Simulation summary

| Compound | Symmetry | Case | Functional | Remark | Heat of formation [eV/atom] | experiment |
|---|---|---|---|---|---|---|
| F5 K1 Na2 Ni1 | P4/mbm | - | PBE+U | - | -2.57 | - |
| CoPtCu2 | Pmmm | - | MACE-MPA-0 (machine-learned potential) | - | 0.04 | - |
| Al3 N8 V3 | Pm | - | SevenNet-l3i5 (machine-learned potential) | - | -0.89 | - |
| stishovite (SiO<sub>2</sub>) | - | - | BLYP | - | -2.57 | formation enthalpy = -874.4 kJ/mol (stishovite, 298 K) |
| Hf1 Nb3 Si4 | Pmmn | - | PBE | doubtful: it includes the strain energy of another functional's geometry | -0.37 | - |
| Si1 Sn1 | P6<sub>3</sub>/mmc | - | PBEsol | - | 0.32 | - |
| Co3 Ge2 Si1 Ti3 | P-6 | - | r2SCAN | doubtful: it includes the strain energy of another functional's geometry | -0.61 | - |
| ZrGeSiO6 | P2 | - | PBEsol | - | -2.58 | - |
| Ba4 Ga1 Sc1 Se10 Y2 | Cm | - | r2SCAN | - | -2.07 | - |
| HfTi3AlN3 | P-3m1 | - | PBEsol | doubtful: it includes the strain energy of another functional's geometry | -1.59 | - |
| C3 Si2 | R3m | - | LDA | doubtful: it includes the strain energy of another functional's geometry | 0.41 | - |
| C2 Si1 Zr1 | P6<sub>3</sub>mc | - | PET-OMat-S (machine-learned potential) | - | -0.01 | - |
| zinc-blende ZrC | F-43m | - | PBEsol | - | -0.24 | ZrC (Fm-3m): formation enthalpy = -1.05 eV/atom (298 K) |
| O1 Te1 Ti1 | P3m1 | - | PBE+rVV10L | - | -1.71 | - |
| Ca1 O6 Sr1 Zr2 | P4/mmm | - | SevenNet-0 (machine-learned potential) | - | -3.16 | - |
| CsLaCl4 | R-3m | - | SevenNet-l3i5 (machine-learned potential) | - | -2.32 | - |
| TaWSe3Te | P3m1 | - | PBE+D3(BJ) | - | -0.51 | - |
| Ag1 H2 Na1 O2 | Pm | - | PBE | doubtful: it includes the strain energy of another functional's geometry | -0.82 | - |
| Ag1 Al3 Cu2 | P4/mmm | - | PBEsol | - | -0.12 | - |
| Nb2 O10 Ta1 V1 | Pm | - | PBE+D3(BJ) | - | -2.56 | - |
| Pt1 Te4 V1 | P2/m | - | PET-OMat-S (machine-learned potential) | - | -0.31 | - |
| Cd2 In1 O2 P1 | I4/mmm | - | PBE | doubtful: it includes the strain energy of another functional's geometry | -0.47 | - |
| ZrTi3N4 | Cmmm | - | LDA | - | -2.22 | - |
| Hf3 S4 Se2 | P-3m1 | P-3m1 order with 33% unlike pairs | PBE+D3(BJ) | - | -1.57 | - |